DFT results

Compound & Symmetry & Case & Theory & dNN(Er–Se) at q = 0 [Å] & Erbium displacement from the lattice site in the 0 charge state [Å] & dNN(Er–Se) at q = -1 [Å] & Erbium displacement from the lattice site in the -1 charge state [Å] & dNN(Er–Se) at q = -2 [Å] & Erbium displacement from the lattice site in the -2 charge state [Å] \\
\hline
2H-MoSe₂ & P6₃/mmc & erbium on the molybdenum site & HSE06 hybrid DFT & 2.69 & 0.01 & 2.68 & 0.01 & 2.68 & 0.03 \\